First-principles data

With rev-vdW-DF2, we obtain for the reaction HI* → H* + I* on Ir(111) precovered with 1.9 (Cp) per nm² (A = 1.61 nm²) (remark: the layer has a lower arrangement that the search missed; counts from the reactant's rearranged layer; the top may be too high, as its layer is in a higher form than the reactant's; the saddle is mainly another motion than the bond's breaking) an iodine-hydrogen distance in the activated complex (bond being broken) of 1.69 angstrom, a ν_imag of the transition state (magnitude, slab frozen) of 224 cm-1, a transition-state net Bader charge of the adsorbate of 0.15 e and a zero-point energy correction to the forward activation energy of -0.02 eV.

Calculations on the reaction HI* → H* + I* on Rh(111) precovered with 1.9 (EtCp) per nm² (A = 1.57 nm²) with rev-vdW-DF2 (remark: the saddle is mainly another motion than the bond's breaking) yield an iodine-hydrogen distance in the activated complex (bond being broken) of 1.69 angstrom, a ν_imag of the transition state (magnitude, slab frozen) of 373 cm-1, a transition-state net Bader charge of the adsorbate of 0.10 e and a zero-point energy correction to the forward activation energy of -0.02 eV.